Computed values

We ran DFT-LDA on a neutral Se vacancy in Sn4S3SeTe4 [Cm] (48-atom cell) and found that its DOS within ~0.4 eV of E$_F$ is 0.335 states/eV per atom.
We ran HSE on a neutral Sr vacancy (V$_{\mathrm{Sr}}$) in Ga$_3$PdPt$_4$Sr$_2$ [P-4m2] (30-atom simulation cell) and found that its DOS within ~0.4 eV of E$_F$ is 0.305 states/eV per atom.
We ran DFT-LDA on a K atom occupying a Sr lattice site (K$_{\mathrm{Sr}}$) in PdCoSr$_2$N [P4/mmm] (on 1 of 12 sublattice sites) and found that its DOS within ~0.4 eV of E$_F$ is 0.495 states/eV per atom.
When Ni substituting for Pt in RuPt [C2/m] (1 in 18) is calculated with BEEF-vdW, the DOS within ~0.4 eV of E$_F$ is 1.055 states/eV per atom.